Compound & Space group & Method & Heat of formation [eV atom⁻¹] \\
\hline
As$_{3}$Te$_{2}$S & P$\bar{3}$m1 & rVV10 & -0.03 \\
CuMnGaSe$_{3}$ & Cm & DFT-r2SCAN & -0.68 \\
ordered Ga$_{0.5}$Al$_{0.5}$N & P3m1 & rev-vdW-DF2 & -1.06 \\
Ba$_{5}$OS$_{4}$ & R$\bar{3}$m & rev-vdW-DF2 & -2.29 \\